First-principles data

At the r²SCAN+rVV10 level, one iridium atom on free-standing monolayer 1H-MoSe2 with a vacancy of one molybdenum and three of its selenium neighbours (cut from the upper face) (adsorbed from above, 77-atom sheet supercell) shows a HOMO level, with the atom-side vacuum level as zero of -5.32 eV and a lowest unoccupied level relative to vacuum on the atom side of -4.84 eV.
According to r²SCAN+rVV10, single copper adatom on suspended monolayer GaSe without defects (initial adsorption site, periodic layer of 64 atoms per supercell) has a HOMO level, with the atom-side vacuum level as zero of -4.15 eV and a lowest unoccupied level relative to vacuum on the atom side of -3.81 eV.
According to r²SCAN+rVV10, one magnesium atom on free-standing monolayer 1H-WSe2 with a vacancy of one tungsten and three of its selenium neighbours (cut from the upper face) (adsorbed from above, 77-atom sheet supercell) has a HOMO level, with the atom-side vacuum level as zero of -5.19 eV and a lowest unoccupied level relative to vacuum on the atom side of -4.62 eV.
At the r²SCAN+rVV10 level, one Na atom on a free-standing 1H-MoTe2 sheet with an O impurity on one Te site of the upper surface (adsorbed from above, 63-atom sheet supercell) shows a HOMO level, with the atom-side vacuum level as zero of -3.98 eV and a lowest unoccupied level relative to vacuum on the atom side of -3.57 eV.
According to r²SCAN+rVV10, Au single atom + V_S(top) + V_S(bottom), same column, in free-standing 1H-MoS2 monolayer (initial adsorption site, periodic layer of 79 atoms per supercell) has a HOMO level, with the atom-side vacuum level as zero of -5.10 eV and a lowest unoccupied level relative to vacuum on the atom side of -4.57 eV.
At the HSE06+rVV10 on r²SCAN+rVV10 geometries level, a single Cu atom on a free-standing 1H-MoS2 sheet one layer thick, with one S vacancy on its upper face, stretched 6% biaxially (adsorbed from above, 80-atom sheet supercell) shows a HOMO level, with the atom-side vacuum level as zero of -6.00 eV and a lowest unoccupied level relative to vacuum on the atom side of -5.22 eV.
According to r²SCAN+rVV10, one Ga atom on suspended single-layer h-BN with a double vacancy (initial adsorption site, periodic layer of 70 atoms per supercell) has a HOMO level, with the atom-side vacuum level as zero of -4.27 eV and a lowest unoccupied level relative to vacuum on the atom side of -2.79 eV.
At the r²SCAN+rVV10 level, one Fe atom on free-standing monolayer 1H-MoS2 with a vacancy of one Mo and three of its S neighbours (cut from the upper face) (where it lands from above, in a periodic sheet of 77 atoms) shows a HOMO level, with the atom-side vacuum level as zero of -5.89 eV and a lowest unoccupied level relative to vacuum on the atom side of -5.58 eV.
According to HSE06+rVV10 on r²SCAN+rVV10 geometries, single Ir atom on free-standing ML 1H-WS2 with a pair of nearest-neighbour vacant S columns (initial adsorption site, periodic layer of 77 atoms per supercell) has a HOMO level, with the atom-side vacuum level as zero of -5.71 eV and a lowest unoccupied level relative to vacuum on the atom side of -4.75 eV.
At the r²SCAN+rVV10 level, one Ti atom on free-standing monolayer 1H-MoSe2 with one Se vacancy in the upper face (where it lands from above, in a periodic sheet of 80 atoms) shows a HOMO level, with the atom-side vacuum level as zero of -5.25 eV and a lowest unoccupied level relative to vacuum on the atom side of -3.85 eV.
At the r²SCAN+rVV10 level, one Mn atom on free-standing monolayer 1H-MoSe2 with one Se vacancy in the upper face (where it lands from above, in a periodic sheet of 80 atoms) shows a HOMO level, with the atom-side vacuum level as zero of -5.34 eV and a lowest unoccupied level relative to vacuum on the atom side of -4.11 eV.
At the r²SCAN+rVV10 level, one Mo atom on free-standing monolayer 1H-MoSe2 with two neighbouring empty Se columns (where it lands, in a periodic sheet of 77 atoms) shows a HOMO level, with the atom-side vacuum level as zero of -5.08 eV and a lowest unoccupied level relative to vacuum on the atom side of -4.66 eV.
At the HSE06+rVV10 on r²SCAN+rVV10 geometries level, one Pb atom on suspended single-layer 1H-MoS2 with a pair of neighbouring V_S in the upper face (adsorbed from above, 79-atom sheet supercell) shows a HOMO level, with the atom-side vacuum level as zero of -5.77 eV and a lowest unoccupied level relative to vacuum on the atom side of -4.77 eV.
At the r²SCAN+rVV10 level, one Pd atom on free-standing pristine monolayer GaS (where it lands, in a periodic sheet of 64 atoms) shows a HOMO level, with the atom-side vacuum level as zero of -5.61 eV and a lowest unoccupied level relative to vacuum on the atom side of -3.57 eV.
According to r²SCAN+rVV10, one palladium atom on a free-standing, defect-free hexagonal BN monolayer (initial adsorption site, periodic layer of 72 atoms per supercell) has a HOMO level, with the atom-side vacuum level as zero of -4.64 eV and a lowest unoccupied level relative to vacuum on the atom side of -2.43 eV.
At the HSE06+rVV10 on r²SCAN+rVV10 geometries level, one Cr adatom on free-standing monolayer h-BN with a Stone-Wales defect (adsorbed from above, 72-atom sheet supercell) (remark: the atom heals the defect) shows a HOMO level, with the atom-side vacuum level as zero of -4.06 eV and a lowest unoccupied level relative to vacuum on the atom side of -2.14 eV.
According to r²SCAN+rVV10, single Pt atom on freestanding 1T-HfSe2 monolayer with two Se vacancies at nearest sites on opposite faces (initial adsorption site, periodic layer of 46 atoms per supercell) has a HOMO level, with the atom-side vacuum level as zero of -4.87 eV and a lowest unoccupied level relative to vacuum on the atom side of -4.75 eV.
According to r²SCAN+rVV10, one Al adatom on freestanding perfect h-BN monolayer with the in-plane lattice expanded by 6% biaxially (initial adsorption site, periodic layer of 72 atoms per supercell) has a HOMO level, with the atom-side vacuum level as zero of -3.63 eV and a lowest unoccupied level relative to vacuum on the atom side of -2.57 eV.
According to HSE06+rVV10 on r²SCAN+rVV10 geometries, single K atom on free-standing ML 1H-WS2 with a pair of nearest-neighbour vacant S columns (initial adsorption site, periodic layer of 77 atoms per supercell) has a HOMO level, with the atom-side vacuum level as zero of -4.88 eV and a lowest unoccupied level relative to vacuum on the atom side of -3.95 eV.
At the HSE06+rVV10 on r²SCAN+rVV10 geometries level, one Co atom on free-standing monolayer 1H-WSe2 with two Se vacancies, one in each face and as close as they can be (where it lands, in a periodic sheet of 79 atoms) shows a HOMO level, with the atom-side vacuum level as zero of -5.15 eV and a lowest unoccupied level relative to vacuum on the atom side of -3.84 eV.
According to HSE06+rVV10 on r²SCAN+rVV10 geometries, h-BN monolayer, free-standing, with a 21.8° tilt grain boundary of 5- and 7-membered rings with like-atom B-B bonds, and one Li atom (adsorbed from above, 96-atom sheet supercell) (remark: the cell has a second, opposite boundary) has a HOMO level, with the atom-side vacuum level as zero of -3.05 eV and a lowest unoccupied level relative to vacuum on the atom side of -1.51 eV.
According to HSE06+rVV10 on r²SCAN+rVV10 geometries, free-standing monolayer 1H-WSe2 with O in place of one Se of the upper face (in a periodic sheet of 81 atoms) has a highest filled level relative to the vacuum (upper face) of -5.61 eV and a lowest empty level relative to the vacuum (upper face) of -3.57 eV.
At the r²SCAN+rVV10 level, free-standing monolayer 1H-MoTe2 with two Te vacancies, one in each face and as close as they can be (periodically repeated sheet, 61 atoms in the repeat unit) shows a highest occupied molecular orbital (HOMO) energy with respect to vacuum of -5.10 eV and a LUMO level (vacuum level = 0) of -4.03 eV.
According to r²SCAN+rVV10, one Ru atom on free-standing monolayer GaS with one S vacancy in the upper face (where it lands from above, in a periodic sheet of 63 atoms) has a HOMO level, with the atom-side vacuum level as zero of -5.94 eV and a lowest unoccupied level relative to vacuum on the atom side of -4.54 eV.
According to HSE06+rVV10 on r²SCAN+rVV10 geometries, one Pt atom on free-standing monolayer 1H-MoSe2 with O in place of one Se of the upper face (where it lands from above, in a periodic sheet of 81 atoms) has a HOMO level, with the atom-side vacuum level as zero of -5.66 eV and a lowest unoccupied level relative to vacuum on the atom side of -3.85 eV.
According to HSE06+rVV10 on r²SCAN+rVV10 geometries, one Bi atom on free-standing monolayer 1H-WSe2 with two neighbouring Se vacancies in the upper face (where it lands from above, in a periodic sheet of 79 atoms) has a HOMO level, with the atom-side vacuum level as zero of -5.45 eV and a lowest unoccupied level relative to vacuum on the atom side of -4.81 eV.
According to r²SCAN+rVV10, lone Pd atom on a substrate-free pristine 1H-MoTe2 single layer (initial adsorption site, periodic layer of 63 atoms per supercell) has a HOMO level, with the atom-side vacuum level as zero of -4.99 eV and a lowest unoccupied level relative to vacuum on the atom side of -3.83 eV.
According to HSE06+rVV10 on r²SCAN+rVV10 geometries, single Cr atom on freestanding 1T-HfSe2 monolayer with two Se vacancies at nearest sites on opposite faces (initial adsorption site, periodic layer of 46 atoms per supercell) (remark: the spin state depends on the k-mesh) has a HOMO level, with the atom-side vacuum level as zero of -4.80 eV and a lowest unoccupied level relative to vacuum on the atom side of -4.53 eV.
At the HSE06+rVV10 on r²SCAN+rVV10 geometries level, single vanadium adatom on suspended monolayer GaSe without defects (initial adsorption site, periodic layer of 64 atoms per supercell) shows a HOMO level, with the atom-side vacuum level as zero of -3.74 eV and a lowest unoccupied level relative to vacuum on the atom side of -3.28 eV.
According to HSE06+rVV10 on r²SCAN+rVV10 geometries, single Sb atom on freestanding 1T-HfSe2 monolayer with one Se vacancy in the top Se layer (adsorbed from above, 47-atom sheet supercell) (remark: the spin state depends on the k-mesh) has a HOMO level, with the atom-side vacuum level as zero of -5.73 eV and a lowest unoccupied level relative to vacuum on the atom side of -5.18 eV.
According to HSE06+rVV10 on r²SCAN+rVV10 geometries, one Ga atom on free-standing pristine monolayer InSe (where it lands, in a periodic sheet of 64 atoms) (remark: the spin state depends on the k-mesh) has a HOMO level, with the atom-side vacuum level as zero of -3.94 eV and a lowest unoccupied level relative to vacuum on the atom side of -3.80 eV.
According to HSE06+rVV10 on r²SCAN+rVV10 geometries, one Cs atom on free-standing monolayer 1H-MoS2 with one S vacancy in the upper face (where it lands from above, in a periodic sheet of 80 atoms) has a HOMO level, with the atom-side vacuum level as zero of -4.87 eV and a lowest unoccupied level relative to vacuum on the atom side of -3.65 eV.